Calculated properties

| Formula | Symmetry | Case | Theory | Result |
|---|---|---|---|---|
| SnGe₂SeTe₂ | P3̄m1, No. 164 | ε_biax = +1% in the (112̄0) plane | PBEsol | volume 26 Å^3/atom |
| Pb₃CdSe₄ | Amm2, No. 38 | pressure: 3 GPa | HSE06 | absorption edge at α = 10 μm⁻¹ 1.866 eV; power reflection coefficient at 589 nm 48.65 %; refractive index at 589 nm 5.321; refractive index at 193 nm 1.197; k at 193 nm 1.999 |